Simulation summary

hafnium diantimonide in Pnma by r2SCAN => heat of formation -0.45 eV/atom
Sn2TiSe3Te3 in Cm by SCAN (remark: doubtful: it includes the strain energy of another functional's geometry) => heat of formation -0.42 eV/atom
KCaSn2O6 in Cmmm by PBEsol => heat of formation -1.83 eV/atom
BaMg3Ge8O20 in Pm by LDA (remark: doubtful: it includes the strain energy of another functional's geometry) => heat of formation -2.24 eV/atom
U2NBiSe2 in P-4m2 by r2SCAN => heat of formation -0.72 eV/atom
ordered Cd0.25Hg0.75S0.25Te0.75 in Amm2 by PBEsol => heat of formation -0.20 eV/atom
ordered In0.5Ga0.5P0.5As0.5 in Pm by LDA => heat of formation -0.27 eV/atom
NbAg2 in Immm by WC => heat of formation 0.26 eV/atom
CaFeN3 in Cmcm by PBEsol => heat of formation -0.46 eV/atom
LaPdPb in P-6m2 by RPA@r2SCAN => heat of formation -0.77 eV/atom
ordered Ge0.8Sn0.2S0.2Te0.4Se0.4 in C2/m by AM05 (remark: doubtful: it includes the strain energy of another functional's geometry) => heat of formation -0.17 eV/atom
Hf4C3O in R-3m by LDA (remark: doubtful: it includes the strain energy of another functional's geometry) => heat of formation -1.52 eV/atom
ScTi3N4 in P6_3/mmc by BEEF-vdW (remark: doubtful: it includes the strain energy of another functional's geometry) => heat of formation -1.67 eV/atom
Zn2Si2PSb2As in P1, P1 order with 50% unlike pairs by PBEsol => heat of formation -0.04 eV/atom
HfTaAg in P4/nmm by HSE06 => heat of formation -0.04 eV/atom
NiAg2Mn2O6 in R3 by r2SCAN (remark: doubtful: it includes the strain energy of another functional's geometry) => heat of formation -1.38 eV/atom
Na2AgTlF6 in R3 by LDA (remark: doubtful: it includes the strain energy of another functional's geometry) => heat of formation -2.20 eV/atom
Ir2Te in P6_3/mmc by MS0 => heat of formation 0.34 eV/atom
MnNiSn in F-43m by r2SCAN => heat of formation -0.22 eV/atom
LuCo in Pm-3m by PET-OMat-S (machine-learned potential) => heat of formation -0.26 eV/atom
SrCu2S2 in I4/mmm by PBEsol => heat of formation -0.96 eV/atom
MgHg2Be2Se5 in I-4m2 by r2SCAN => heat of formation -0.69 eV/atom
ordered Mg0.5Hg0.5BeTe2 in R3m by HSE06 => heat of formation -0.48 eV/atom
Sc4Pd3In in R-3m by HSE06 => heat of formation -0.92 eV/atom
HfNi2As2 in I4/mmm by LDA => heat of formation -0.42 eV/atom
VTe in Cmcm by PET-OMat-S (machine-learned potential) (remark: doubtful: it relaxed to a cell whose proportions differ from the given one's by over 8%) => heat of formation -0.21 eV/atom
Cd4ZnGaN2 in P-6m2 by MS0 (remark: doubtful: it includes the strain energy of another functional's geometry) => heat of formation 0.57 eV/atom
Hf3NbN in Pm-3m by revTPSS => heat of formation -0.75 eV/atom
InLiS in R-3m by PBEsol => heat of formation -0.41 eV/atom
Hf3Ta3Si4 in Amm2 by PBEsol => heat of formation -0.80 eV/atom
Co6NiTa2Si2 in P3m1 by r2SCAN => heat of formation -0.11 eV/atom
NaClF in I4/mmm by SCAN (remark: doubtful: it includes the strain energy of another functional's geometry) => heat of formation -1.95 eV/atom